amorphous InGaZnO4 of low density (5.24 g/cm³), hydroxyl's O at an O vacancy holding two H (charge +2); HSE06 on r²SCAN geometries (remark: such values missed their lab check; a learned potential made the glass; some sites include a lasting rearrangement of the glass); average magnitude of C_Q = e²qQ/h for ¹⁷O across 8 sites: 6.25 MHz; smallest absolute ¹⁷O quadrupole coupling constant C_Q among 8 sites: 3.85 MHz; upper end of the range of ¹⁷O C_Q magnitudes across 8 sites: 7.81 MHz; variability (1 SD) in the magnitude of the ¹⁷O QCC (C_Q) across 8 sites: 1.21 MHz
a-In–Ga–Zn–O with cation ratio In:Ga:Zn = 1:1:4, O atom (of those within 4 Å) whose 1s level changes most at an O vacancy holding two H (charge 0); LAK on r²SCAN geometries (remark: such values missed their lab check; a learned potential made the glass; some sites include a lasting rearrangement of the glass); average magnitude of C_Q = e²qQ/h for ¹⁷O across 4 sites: 2.30 MHz; smallest absolute ¹⁷O quadrupole coupling constant C_Q among 4 sites: 1.93 MHz; upper end of the range of ¹⁷O C_Q magnitudes across 4 sites: 3.01 MHz; variability (1 SD) in the magnitude of the ¹⁷O QCC (C_Q) across 4 sites: 0.51 MHz
amorphous indium gallium oxide with an atomic In:Ga ratio of 3:1, O atom (of those within 4 Å) whose 1s level changes most at an O vacancy holding one H (charge -1; with two electrons trapped on metals); LAK on r²SCAN geometries (remark: such values missed their lab check; a learned potential made the glass; most sites may ionize in a larger cell; some sites include a lasting rearrangement of the glass; most sites are probably less stable than at charge +1); average magnitude of C_Q = e²qQ/h for ¹⁷O across 9 sites: 3.79 MHz; smallest absolute ¹⁷O quadrupole coupling constant C_Q among 9 sites: 2.15 MHz; upper end of the range of ¹⁷O C_Q magnitudes across 9 sites: 5.25 MHz; variability (1 SD) in the magnitude of the ¹⁷O QCC (C_Q) across 9 sites: 1.09 MHz; average absolute ¹⁷O quadrupole coupling constant C_Q for the 4 sites where O is bonded to 2 In and 1 Ga: 4.12 MHz; size of the quadrupole coupling C_Q of ¹⁷O (mean over the 4 sites where it's bonded to 3 In): 3.87 MHz
a-In–Ga–Zn–O with cation ratio In:Ga:Zn = 3:1:2, O atom (of those within 4 Å) whose 1s level changes most at an O vacancy holding two H (charge 0); HSE06 on r²SCAN geometries (remark: such values missed their lab check; a learned potential made the glass; some sites include a lasting rearrangement of the glass); average magnitude of C_Q = e²qQ/h for ¹⁷O across 5 sites: 3.81 MHz; smallest absolute ¹⁷O quadrupole coupling constant C_Q among 5 sites: 1.69 MHz; upper end of the range of ¹⁷O C_Q magnitudes across 5 sites: 6.22 MHz; variability (1 SD) in the magnitude of the ¹⁷O QCC (C_Q) across 5 sites: 1.99 MHz
amorphous indium zinc oxide with an atomic In:Zn ratio of 1:1, O atom (of those within 4 Å) whose 1s level changes most at an O vacancy holding one H (charge -1; with two electrons trapped on metals); LAK on r²SCAN geometries (remark: such values missed their lab check; a learned potential made the glass; most sites may ionize in a larger cell; some sites aren't minima in HSE06; most sites are probably less stable than at charge +1); average magnitude of C_Q = e²qQ/h for ¹⁷O across 5 sites: 2.81 MHz; smallest absolute ¹⁷O quadrupole coupling constant C_Q among 5 sites: 2.40 MHz; upper end of the range of ¹⁷O C_Q magnitudes across 5 sites: 3.16 MHz; variability (1 SD) in the magnitude of the ¹⁷O QCC (C_Q) across 5 sites: 0.33 MHz